Simulation summary

According to PBEsol+SOC, the PtTbP(11-20) surface (P-6m2) (thickness t = 4.1 Å) has a γ_surf of 1.59 J/m^2.